DFT results

orthorhombic KAg2TaSe4 (space group Ama2) by HSE06 → calculated least direct gap 2.44 eV, calculated band gap with spin-orbit coupling 2.41 eV, calculated least direct gap with spin-orbit coupling 2.41 eV
monoclinic Cs2Ra2O3 (space group P21/c) by r2SCAN+rVV10 → calculated least direct gap 1.59 eV, calculated band gap with spin-orbit coupling 1.27 eV
Co2VS3 (space group P21/m) by HSE06 → calculated least direct gap 0.98 eV
tetragonal CeTaO4 (cerium orthotantalate) (space group I41/a) by HSE06 → calculated least direct gap 3.90 eV